Simulation summary

[r²SCAN shifted to the HSE06 gap] Ba3P4O13 (space group P-1, triclinic): lowest photon energy with direct absorption coefficient α_dir ≥ 1 μm⁻¹ = 7.89 eV, calculated blueshift of the absorption onset from the bandgap = 0.77 eV, lowest photon energy with direct absorption coefficient α_dir ≥ 10 μm⁻¹ = 8.62 eV, direct absorption coefficient at 589 nm = 0.00 per μm, η_max of an ideal 0.5 μm thick solar cell (direct transitions only) = 0.0 %
[r²SCAN+rVV10 shifted to the HSE06 gap] SrRbBr2Cl (space group Cmcm, orthorhombic): lowest photon energy with direct absorption coefficient α_dir ≥ 1 μm⁻¹ = 5.99 eV, calculated blueshift of the absorption onset from the bandgap = 0.16 eV, lowest photon energy with direct absorption coefficient α_dir ≥ 10 μm⁻¹ = 6.50 eV, direct absorption coefficient at 589 nm = 0.00 per μm, η_max of an ideal 0.5 μm thick solar cell (direct transitions only) = 0.0 %
[r²SCAN shifted to the HSE06 gap] TcRb3H8 (space group I-42m, tetragonal): lowest photon energy with direct absorption coefficient α_dir ≥ 1 μm⁻¹ = 3.94 eV, calculated blueshift of the absorption onset from the bandgap = 0.45 eV, lowest photon energy with direct absorption coefficient α_dir ≥ 10 μm⁻¹ = 4.60 eV, direct absorption coefficient at 589 nm = 0.00 per μm, η_max of an ideal 0.5 μm thick solar cell (direct transitions only) = 0.3 %
[r²SCAN+U shifted to the HSE06 gap] Mo3TlRb2F12 (space group C2/m, monoclinic): lowest photon energy with direct absorption coefficient α_dir ≥ 1 μm⁻¹ = 4.21 eV, calculated blueshift of the absorption onset from the bandgap = 0.80 eV, lowest photon energy with direct absorption coefficient α_dir ≥ 10 μm⁻¹ = 5.78 eV, direct absorption coefficient at 589 nm = 0.00 per μm, η_max of an ideal 0.5 μm thick solar cell (direct transitions only) = 0.0 %
[r²SCAN shifted to the HSE06 gap] K3AgS2O8 (space group P-3m1, trigonal): lowest photon energy with direct absorption coefficient α_dir ≥ 1 μm⁻¹ = 6.73 eV, calculated blueshift of the absorption onset from the bandgap = 1.16 eV, lowest photon energy with direct absorption coefficient α_dir ≥ 10 μm⁻¹ = 7.35 eV, direct absorption coefficient at 589 nm = 0.00 per μm, η_max of an ideal 0.5 μm thick solar cell (direct transitions only) = 0.0 %
[r²SCAN+rVV10 shifted to the HSE06 gap] TmAlS3 (space group Ama2) (remark: 4f levels left out): lowest photon energy with direct absorption coefficient α_dir ≥ 1 μm⁻¹ = 3.68 eV, calculated blueshift of the absorption onset from the bandgap = 0.29 eV, lowest photon energy with direct absorption coefficient α_dir ≥ 10 μm⁻¹ = 4.20 eV, direct absorption coefficient at 589 nm = 0.00 per μm, η_max of an ideal 0.5 μm thick solar cell (direct transitions only) = 0.8 %
[r²SCAN shifted to the HSE06 gap] CaPdF6 (space group R-3): lowest photon energy with direct absorption coefficient α_dir ≥ 1 μm⁻¹ = 4.58 eV, calculated blueshift of the absorption onset from the bandgap = 0.07 eV, lowest photon energy with direct absorption coefficient α_dir ≥ 10 μm⁻¹ = 4.78 eV, direct absorption coefficient at 589 nm = 0.00 per μm, η_max of an ideal 0.5 μm thick solar cell (direct transitions only) = 0.0 %
[r²SCAN+rVV10 shifted to the HSE06 gap] C8H10N8O2 (space group P2_1/c, monoclinic): lowest photon energy with direct absorption coefficient α_dir ≥ 1 μm⁻¹ = 3.87 eV, calculated blueshift of the absorption onset from the bandgap = 0.00 eV, lowest photon energy with direct absorption coefficient α_dir ≥ 10 μm⁻¹ = 3.91 eV, direct absorption coefficient at 589 nm = 0.00 per μm, η_max of an ideal 0.5 μm thick solar cell (direct transitions only) = 0.1 %
[r²SCAN shifted to the HSE06 gap + spin-orbit coupling] BiY3O6 (space group R-3, rhombohedral): lowest photon energy with direct absorption coefficient α_dir ≥ 1 μm⁻¹ = 3.43 eV, calculated blueshift of the absorption onset from the bandgap = 0.02 eV, lowest photon energy with direct absorption coefficient α_dir ≥ 10 μm⁻¹ = 3.84 eV, direct absorption coefficient at 589 nm = 0.00 per μm, η_max of an ideal 0.5 μm thick solar cell (direct transitions only) = 1.5 %
[r²SCAN+rVV10 shifted to the HSE06 gap] C28H46Ni (space group P-1, triclinic): lowest photon energy with direct absorption coefficient α_dir ≥ 1 μm⁻¹ = 4.41 eV, calculated blueshift of the absorption onset from the bandgap = 1.33 eV, lowest photon energy with direct absorption coefficient α_dir ≥ 10 μm⁻¹ = 4.46 eV, direct absorption coefficient at 589 nm = 0.00 per μm, η_max of an ideal 0.5 μm thick solar cell (direct transitions only) = 0.0 %
[r²SCAN shifted to the HSE06 gap] TaLiO3 (space group Pnma, orthorhombic): lowest photon energy with direct absorption coefficient α_dir ≥ 1 μm⁻¹ = 4.93 eV, calculated blueshift of the absorption onset from the bandgap = 0.66 eV, lowest photon energy with direct absorption coefficient α_dir ≥ 10 μm⁻¹ = 5.49 eV, direct absorption coefficient at 589 nm = 0.00 per μm, η_max of an ideal 0.5 μm thick solar cell (direct transitions only) = 0.0 %
[r²SCAN+rVV10 shifted to the HSE06 gap] ZnLaRbS3 (space group Cmcm, orthorhombic): lowest photon energy with direct absorption coefficient α_dir ≥ 1 μm⁻¹ = 3.81 eV, calculated blueshift of the absorption onset from the bandgap = 0.15 eV, lowest photon energy with direct absorption coefficient α_dir ≥ 10 μm⁻¹ = 4.38 eV, direct absorption coefficient at 589 nm = 0.00 per μm, η_max of an ideal 0.5 μm thick solar cell (direct transitions only) = 0.3 %
[r²SCAN+rVV10 shifted to the HSE06 gap] C9H10ClFO2S (space group P-1, triclinic): lowest photon energy with direct absorption coefficient α_dir ≥ 1 μm⁻¹ = 4.97 eV, calculated blueshift of the absorption onset from the bandgap = 0.06 eV, lowest photon energy with direct absorption coefficient α_dir ≥ 10 μm⁻¹ = 5.10 eV, direct absorption coefficient at 589 nm = 0.00 per μm, η_max of an ideal 0.5 μm thick solar cell (direct transitions only) = 0.0 %
[r²SCAN shifted to the HSE06 gap] ScTmGe2O7 (space group C2, monoclinic) (remark: 4f levels left out): lowest photon energy with direct absorption coefficient α_dir ≥ 1 μm⁻¹ = 6.04 eV, calculated blueshift of the absorption onset from the bandgap = 0.06 eV, lowest photon energy with direct absorption coefficient α_dir ≥ 10 μm⁻¹ = 6.79 eV, direct absorption coefficient at 589 nm = 0.00 per μm, η_max of an ideal 0.5 μm thick solar cell (direct transitions only) = 0.0 %
[r²SCAN+U+rVV10 shifted to the HSE06 gap] VRbBr3 (space group P-3c1, trigonal): lowest photon energy with direct absorption coefficient α_dir ≥ 1 μm⁻¹ = 4.23 eV, calculated blueshift of the absorption onset from the bandgap = 0.13 eV, lowest photon energy with direct absorption coefficient α_dir ≥ 10 μm⁻¹ = 5.16 eV, direct absorption coefficient at 589 nm = 0.00 per μm, η_max of an ideal 0.5 μm thick solar cell (direct transitions only) = 0.0 %
[r²SCAN+rVV10 shifted to the HSE06 gap] MnRb2SiS4 (space group Fddd, orthorhombic): lowest photon energy with direct absorption coefficient α_dir ≥ 1 μm⁻¹ = 4.14 eV, calculated blueshift of the absorption onset from the bandgap = 0.09 eV, lowest photon energy with direct absorption coefficient α_dir ≥ 10 μm⁻¹ = 4.98 eV, direct absorption coefficient at 589 nm = 0.00 per μm, η_max of an ideal 0.5 μm thick solar cell (direct transitions only) = 0.0 %
[r²SCAN+rVV10 shifted to the HSE06 gap] PaTl2Br6 (space group P2_1/c, monoclinic): lowest photon energy with direct absorption coefficient α_dir ≥ 1 μm⁻¹ = 4.26 eV, calculated blueshift of the absorption onset from the bandgap = 1.03 eV, lowest photon energy with direct absorption coefficient α_dir ≥ 10 μm⁻¹ = 5.88 eV, direct absorption coefficient at 589 nm = 0.00 per μm, η_max of an ideal 0.5 μm thick solar cell (direct transitions only) = 0.3 %
[r²SCAN shifted to the HSE06 gap] Tb3Si2S8I (space group C2/c, monoclinic) (remark: 4f levels left out): lowest photon energy with direct absorption coefficient α_dir ≥ 1 μm⁻¹ = 3.59 eV, calculated blueshift of the absorption onset from the bandgap = 0.20 eV, lowest photon energy with direct absorption coefficient α_dir ≥ 10 μm⁻¹ = 4.05 eV, direct absorption coefficient at 589 nm = 0.00 per μm, η_max of an ideal 0.5 μm thick solar cell (direct transitions only) = 0.9 %
[r²SCAN shifted to the HSE06 gap] Rb2MnFeC6N6 (space group R-3m, rhombohedral): lowest photon energy with direct absorption coefficient α_dir ≥ 1 μm⁻¹ = 5.81 eV, calculated blueshift of the absorption onset from the bandgap = 0.90 eV, lowest photon energy with direct absorption coefficient α_dir ≥ 10 μm⁻¹ = 5.85 eV, direct absorption coefficient at 589 nm = 0.00 per μm, η_max of an ideal 0.5 μm thick solar cell (direct transitions only) = 0.0 %
[r²SCAN+U+rVV10 shifted to the HSE06 gap] Cs3MnCl5 (space group I4/mcm): lowest photon energy with direct absorption coefficient α_dir ≥ 1 μm⁻¹ = 5.87 eV, calculated blueshift of the absorption onset from the bandgap = 0.07 eV, lowest photon energy with direct absorption coefficient α_dir ≥ 10 μm⁻¹ = 6.80 eV, direct absorption coefficient at 589 nm = 0.00 per μm, η_max of an ideal 0.5 μm thick solar cell (direct transitions only) = 0.0 %
[r²SCAN shifted to the HSE06 gap] Cd2PbF8 (space group I-42m, tetragonal): lowest photon energy with direct absorption coefficient α_dir ≥ 1 μm⁻¹ = 4.14 eV, calculated blueshift of the absorption onset from the bandgap = 0.61 eV, lowest photon energy with direct absorption coefficient α_dir ≥ 10 μm⁻¹ = 4.69 eV, direct absorption coefficient at 589 nm = 0.00 per μm, η_max of an ideal 0.5 μm thick solar cell (direct transitions only) = 0.0 %
[r²SCAN+U shifted to the HSE06 gap] CrMgTlF6 (space group Ima2, orthorhombic): lowest photon energy with direct absorption coefficient α_dir ≥ 1 μm⁻¹ = 6.08 eV, calculated blueshift of the absorption onset from the bandgap = 0.64 eV, lowest photon energy with direct absorption coefficient α_dir ≥ 10 μm⁻¹ = 7.35 eV, direct absorption coefficient at 589 nm = 0.00 per μm, η_max of an ideal 0.5 μm thick solar cell (direct transitions only) = 0.0 %
[r²SCAN shifted to the HSE06 gap] K3ReO2C4N4 (space group P-1, triclinic): lowest photon energy with direct absorption coefficient α_dir ≥ 1 μm⁻¹ = 5.15 eV, calculated blueshift of the absorption onset from the bandgap = 1.21 eV, lowest photon energy with direct absorption coefficient α_dir ≥ 10 μm⁻¹ = 5.18 eV, direct absorption coefficient at 589 nm = 0.00 per μm, η_max of an ideal 0.5 μm thick solar cell (direct transitions only) = 0.0 %
[r²SCAN shifted to the HSE06 gap] WTaAgO6 (space group P-31c, trigonal): lowest photon energy with direct absorption coefficient α_dir ≥ 1 μm⁻¹ = 3.21 eV, calculated blueshift of the absorption onset from the bandgap = 0.18 eV, lowest photon energy with direct absorption coefficient α_dir ≥ 10 μm⁻¹ = 3.51 eV, direct absorption coefficient at 589 nm = 0.00 per μm, η_max of an ideal 0.5 μm thick solar cell (direct transitions only) = 2.6 %